formula  space group  system  measured  theory  remark  result
TiCu3AgSe4  P-43m  -  -  r²SCAN+rVV10  -  formation energy -0.55 eV/atom
B2 CdLu  -  -  -  isotropic Eliashberg theory in PBEsol  -  superconducting temperature by isotropic Eliashberg theory 0.0 K
Cd3MgBa2  R-3m  -  -  r²SCAN+rVV10  -  volume 30.3 Å³/atom
Al2AgAsSe2  I-4m2  -  -  r²SCAN+rVV10  -  mean energy of the longitudinal polar phonons 37 meV; static permittivity behind the polarons 8.8
CuCaSb2  P4/nmm  wavelength: 633, thickness: 10  -  DFT-PBEsol  -  yellowness b* 0.00; chroma C* 24; share of sunlight that a flat surface absorbs 36 %; transmittance of daylight through a film 10 nm thick 59 %; width of the hyperbolic range of photon energy 0.00 eV; contrast of the reflectance between polarisations at 633 nm 36 points
ScHg2KTe4  C2/m  -  -  DFT (r2SCAN)  -  magnetic moment 0.00 μB/atom
Tl2GeI4  P21212  -  -  HSE06 with spin-orbit coupling  -  excess of the least direct gap over the band gap by HSE06 with spin-orbit coupling 0.04 eV; narrowing of HSE06's band gap by spin-orbit coupling 0.18 eV
NaRhS2  R-3m  -  -  hybrid DFT (HSE06)  -  calculated least direct gap 2.25 eV
Lu2CN2Cl4  C2/m  -  -  r²SCAN+D4  -  volume 22.5 Å³/atom
NbTe4I  C2/c  -  -  hybrid DFT (HSE06)  -  calculated band gap 0.77 eV
LiP4  C2/m  -  -  DFT (r2SCAN)  -  density 2.20 g/cm³; energy above competing phases 89 meV/atom; cohesive energy 3.25 eV/atom
OsSnS  Pmn21  -  -  DFT (r2SCAN)  -  electronic permittivity 17.93; lowest optical vibration at Γ 88 cm⁻¹; highest vibration at Γ, with the longitudinal shift 425 cm⁻¹
Na2PtH2  I4/mmm  -  -  DFT (r2SCAN)  -  volume 14.2 Å³/atom
Ca4Cu3In2P5  P-6m2  -  -  hybrid DFT (HSE06)  -  volume 20.9 Å³/atom
Hg2BiTlTe4  P-3m1  -  -  r²SCAN+rVV10  -  magnetic moment 0.00 μB/atom
Co3CrO4(OH)4  R3m  -  -  r²SCAN+rVV10  -  magnetic moment 0.00 μB/atom
KSrMoN3  Cc  -  -  BEEF-vdW  -  volume 20.0 Å³/atom
delafossite PtCoO2  -  -  -  r²SCAN+rVV10  -  volume 10.1 Å³/atom
YRuSi  Pnma  -  -  PBEsol, quasi-harmonic to first order  -  mean linear thermal expansion at 300 K by PBEsol 8.3 10⁻⁶/K; mean linear thermal expansion from 300 to 1000 K by PBEsol 9.0 10⁻⁶/K; mean Grüneisen parameter at 300 K by PBEsol 1.58; thermal pressure coefficient at 300 K by PBEsol 3.50 MPa/K
TaLa2ON3  I4mm  -  -  DFT (r2SCAN)  -  electronic permittivity 8.34; lowest optical vibration 65 cm⁻¹; highest vibration at Γ, with the longitudinal shift 773 cm⁻¹; largest principal refractive index 2.99; largest principal Born charge of Ta 9.06 e
CuPbAsO4  P-1  -  -  DFT (r2SCAN)  -  volume 15.3 Å³/atom
TiScC2  R-3m  wavelength: 633, thickness: 10  -  PBEsol, from the optical spectrum  -  plasma energy of the free electrons 6.01 eV
sphalerite-type CdSe  -  -  CdSe (P63mc): electronic permittivity = 6.4  DFT (r2SCAN)  -  electronic permittivity 6.56; lowest optical vibration at Γ 163 cm⁻¹; top vibration frequency 202 cm⁻¹
Sc2Cu2Sr3O5S2  I4/mmm  -  -  DFT (r2SCAN)  -  magnetic moment 0.00 μB/atom
InNi2Tb  Fm-3m  -  -  PBEsol, quasi-harmonic to first order  -  mean linear thermal expansion at 300 K by PBEsol 15.7 10⁻⁶/K; mean linear thermal expansion from 300 to 1000 K by PBEsol 16.1 10⁻⁶/K; mean Grüneisen parameter at 300 K by PBEsol 2.18; thermal pressure coefficient at 300 K by PBEsol 5.40 MPa/K
SnGaZnP3  Cm  -  -  hybrid DFT (HSE06)  -  formation energy -0.34 eV/atom
TiNa2O3  C2/c  -  TiNa2O3 (phase not stated): density = 3.19 g/cm³  DFT (r2SCAN)  -  density 2.96 g/cm³; energy above competing phases 68 meV/atom; cohesive energy 5.15 eV/atom
SbSCl  C2/m  -  -  r²SCAN+D4  -  calculated band gap 1.64 eV
BeTaB  Pnma  -  -  DFT (r2SCAN)  -  density 10.98 g/cm³; energy above competing phases 178 meV/atom; cohesive energy 6.53 eV/atom; states at Fermi level 0.09 per eV per atom
Na3PO4  I-42m  nonmagnetic calculation  Na3PO4 (P-421c): cohesive energy = 3550.7 kJ/mol (298 K)  DFT (r2SCAN)  -  density 2.69 g/cm³; cohesive energy 4.57 eV/atom
BeLiN  P21/c  -  -  DFT (r2SCAN)  without LO-TO splitting  highest zone-center phonon 990 cm-1
LuTl2SbS4  R-3m  -  -  DFT (r2SCAN)  -  density 6.77 g/cm³; cohesive energy 3.88 eV/atom